Calculated properties

When monoclinic Ca4Gd3I17 in Cm (U: 5, valence: 3) is calculated with r2SCAN+U, with Gd³⁺ and U = 5 eV, the r2SCAN+U energy of the highest occupied 4f state is -7.5 eV and the r2SCAN+U energy of the lowest unoccupied 4f state is 4.0 eV.
When rhombohedral Ba3Cl3EuO3 in R3 (U: 5, valence: 3) is calculated with r2SCAN+U, with Eu³⁺ and U = 5 eV, the r2SCAN+U energy of the highest occupied 4f state is -3.7 eV and the r2SCAN+U energy of the lowest unoccupied 4f state is 2.1 eV.
When orthorhombic C4FeGd2Mn in Pmm2 (U: 5, valence: 3) is calculated with r2SCAN+U, with Gd³⁺ and U = 5 eV, the r2SCAN+U energy of the highest occupied 4f state is -7.8 eV and the r2SCAN+U energy of the lowest unoccupied 4f state is 3.9 eV.
We ran r2SCAN+U, with Tb³⁺ and U = 5 eV on monoclinic NaO2Tb in C2 (U: 5, valence: 3) and found that its r2SCAN+U energy of the highest occupied 4f state is -0.4 eV and its r2SCAN+U energy of the lowest unoccupied 4f state is 5.7 eV.
We ran r2SCAN+U, with Gd³⁺ and U = 5 eV on tetragonal GdNiO4Sr in I4mm (U: 5, valence: 3) and found that its r2SCAN+U energy of the highest occupied 4f state is -6.7 eV and its r2SCAN+U energy of the lowest unoccupied 4f state is 5.1 eV.
We ran r2SCAN+U, with Eu²⁺ and U = 5 eV on EuSc2O4 in Cmcm (U: 5, valence: 2) and found that its r2SCAN+U energy of the highest occupied 4f state is 2.3 eV and its r2SCAN+U energy of the lowest unoccupied 4f state is 12.8 eV.